Calculations on Ru₄Sc₂SnTe(113) surface (P4/mmm) with r2SCAN yield an E_vac − EF of 3.84 eV.

Calculations on Cd₂NbO₇Sb (P4₁22) with r2SCAN yield a crystallographic density Dx of 6.59 g/cc, a ΔE vs. competing phases of 0 meV per atom and a cohesion energy of 4.75 eV per atom.